fcc Fe, Pt on a lattice site, 1 in 27
functional: DFT-HSE06
DOS near EF (about ±0.4 eV): 0.535 states/eV per atom
DOS spin polarization near EF: -58.30 %
total spin magnetic moment of the cell: 78.67 μB
maximum site-projected spin moment: 3.161 μB

ScOCl, I substituting for Cl in a sheet, 1 in 8
functional: DFT-HSE06
energy of substitution: 1.14 eV

NbWMo₃ [I4mm, no. 107]
functional: rev-vdW-DF2
remark: doubtful: it includes the strain energy of another functional's geometry
ΔEf: -0.05 eV per atom

michenerite (PdBiTe)
functional: DFT-r2SCAN
crystal density: 9.663 g/cc
average nearest-neighbor distance ⟨dNN⟩: 2.777 Å
cell length a: 6.728 Å
average nearest-neighbor distance around Te (CN = 4): 2.819 Å
lab value: density 10 g/cm³ (michenerite), a = 6.646 Å (michenerite)